{"formula": "Ti3VB4", "sg": "Pm", "case": "+1% biaxial strain in the (001) plane", "xc": "PET-MAD-S 1.6 (machine-learned potential)", "energy difference ΔE with respect to the unstrained lattice [meV per atom]": 2.470, "mean in-plane stress σ∥ (positive = tensile) [GPa]": 3.943}
{"formula": "ordered Hf0.5Ti0.5NbO4", "sg": "Cmm2", "xc": "LAK", "theoretical bandgap energy [eV]": 0.00}